Calculated properties

At the transition-state theory on r²SCAN+rVV10 level, the reaction [CH3O3S]* + Hf(NMe2)4 → NMe2* + [CH3O3S]Hf(NMe2)3* (Hf(NMe2)4 = tetrakis(dimethylamido)hafnium) at a full inhibitor layer of methanesulfonic acid (bound by MeSO3H → CH3SO3* + ½ H2; 5.7 per nm²), less one molecule per cell, on bare Ru(0001) surface (1.57 nm² cell, gas at 10 Pa) (remark: not checked against measurements; a chelated product may be lower; with estimated vibrations) shows a log10(r_net / s⁻¹) per site at 150 °C, competing reactions neglected of -16.4, a log10(r_net / s⁻¹) per site at 250 °C, competing reactions neglected of -14.5 and a log10(r_net / s⁻¹) per site at 350 °C, competing reactions neglected of -13.2.
At the transition-state theory on ωB97M-V//r²SCAN+rVV10 level, the reaction nPrCOOH → C4H7O2* + H* (by O-H scission, opening one of the surface's Si-N bonds; nPrCOOH = butanoic acid) on amorphous Si3N4 with 4.3 NH2 and 4.3 NH per nm² (1.16 nm² cell, gas at 10 Pa) (remark: r2SCAN+rVV10 missed its lab check on sticking probabilities; its edge-sharing tetrahedra may be unusually reactive; one patch of a glass that a learned potential made; the product can fall back, so it assumes a further step that takes 1 s; the slab has a lower form; with estimated vibrations) shows a log10(r_net / s⁻¹) per site at 150 °C, competing reactions neglected of -0.4, a log10(r_net / s⁻¹) per site at 250 °C, competing reactions neglected of -3.0, a log10(r_net / s⁻¹) per site at 350 °C, competing reactions neglected of -4.8 and a log10(r_net / s⁻¹) per site at 450 °C, competing reactions neglected of -6.1.
At the transition-state theory on HSE06-D3(BJ)//r²SCAN+rVV10 level, the reaction Ru(tmm)(CO)3 → Ru(tmm)(CO)2* + CO (Ru(tmm)(CO)3 = tricarbonyl(trimethylenemethane)ruthenium) at a full inhibitor layer of acetic acid (bound by AcOH + OH* → C2H3O2* + H2O; 6.7 per nm²) on amorphous HfO2 with 6.7 OH/nm² (1.19 nm² cell, gas at 10 Pa) (remark: not checked against measurements; a structure isn't fully relaxed; a surface atom is drawn up, over an unknown barrier; from a constrained structure, not a true saddle; one patch of a glass that a learned potential made; other bonds change too; the final products' energy is unknown; with estimated vibrations) shows a log10(r_net / s⁻¹) per site at 150 °C, competing reactions neglected of -49.2, a log10(r_net / s⁻¹) per site at 250 °C, competing reactions neglected of -39.9 and a log10(r_net / s⁻¹) per site at 350 °C, competing reactions neglected of -33.6.
At the transition-state theory on rev-vdW-DF2//r²SCAN+rVV10 level, the reaction C4H10O3P* + H2 → BuPO3H2 + H* at a full inhibitor layer of butylphosphonic acid (bound by BuPO3H2 + OH* → PC4H10O3* + H2O; 5.4 per nm²) on amorphous Al2O3 with 7.2 OH/nm² (1.11 nm² cell, gas at 10 Pa) (remark: r2SCAN+rVV10 missed its lab check on layers' densities and losses; a higher saddle may lie on the way; one patch of a glass that a learned potential made; other bonds change too; the loss may only thin the layer; the reference surface relaxed to a lower form; the slab has a lower form) shows a log10(r_net / s⁻¹) per site at 150 °C, competing reactions neglected of -18.7, a log10(r_net / s⁻¹) per site at 250 °C, competing reactions neglected of -14.6, a log10(r_net / s⁻¹) per site at 350 °C, competing reactions neglected of -11.8 and a log10(r_net / s⁻¹) per site at 450 °C, competing reactions neglected of -9.8.